triclinic ScInGa2Al4O12 (space group No. 1) by HSEsol (remark: doubtful: it includes the strain energy of another functional's geometry) → formation energy referenced to the Cm phases of InGaAl2O6 and ScGaAl2O6 1.386 meV/atom